First-principles data

delta-titanium dihydride(110) (7.8 Å thick layer) was studied in PBEsol (remark: doubtful: it includes the strain energy of another functional's geometry), where its surface energy equals 1.87 J/m².
Within r2SCAN, the (010) surface of AlH3 (Pnnm) (7.3 Å film) (remark: doubtful: it includes the strain energy of another functional's geometry) is found to have a surface energy of 0.34 J/m².
RuIr(11-20) (R-3m, No. 166) (4.0 Å thick layer) was studied in PET-OMAD-S (machine-learned potential), where its surface energy equals 3.25 J/m².
TaMoN<sub>2</sub>(10-10) (P-3m1, No. 164) (9.9 Å thick layer) was studied in WC (remark: doubtful: it includes the strain energy of another functional's geometry), where its surface energy equals 2.26 J/m².